Simulation summary

1. thallium beryllium iodide (TlBe2I5) (P31m, no. 157): DFT-PBE theoretical direct band gap 3.19 eV
2. yttrium fluoride (YF3) (P63/mmc, no. 194): r²SCAN+rVV10 theoretical direct band gap 6.86 eV
3. Lu3O4I (P4/mmm, no. 123): DFT-HSE06 theoretical direct band gap 2.58 eV
4. magnesium scandium aluminum telluride (Mg2ScAlTe5) (P3m1, no. 156): r²SCAN+rVV10 theoretical direct band gap 1.68 eV
5. barium palladium sulfide (BaPdS2) (Cmcm, no. 63): DFT-HSE06 theoretical direct band gap 1.16 eV
6. Sr2CoO3F (Cmmm, no. 65): DFT-r2SCAN theoretical direct band gap 0.62 eV
7. cesium tin fluoride (Cs4SnF6) (C2, no. 5): DFT-HSE06 theoretical direct band gap 5.31 eV
8. K2LaBiSe4 (P2/m): HSE06+D3 theoretical direct band gap 2.61 eV, crystal density 5.20 g cm⁻³
9. calcium nickel oxide (CaNiO3) (C2/c, no. 15), spin polarization neglected: r²SCAN+U theoretical direct band gap 1.95 eV
10. enargite-type Cu3PS4: DFT-HSE06 theoretical direct band gap 2.34 eV
11. Hf2ZrS6 (P-31m): DFT-HSE06 theoretical direct band gap 2.44 eV
12. tin technetium oxide (SnTc2O6) (C2/m, no. 12): DFT-r2SCAN theoretical direct band gap 1.53 eV
13. EuBe2(BO3)2 (P-1, no. 2): DFT-r2SCAN theoretical direct band gap 0.65 eV
14. rubidium palladium chromium fluoride (RbPdCrF6) (Imma, no. 74): r²SCAN+U theoretical direct band gap 2.09 eV
15. Li2CuHfO4 (Imm2): DFT-r2SCAN theoretical direct band gap 0.64 eV
16. LiSrNb2O6F (I-4m2, no. 119): DFT-HSE06 theoretical direct band gap 4.15 eV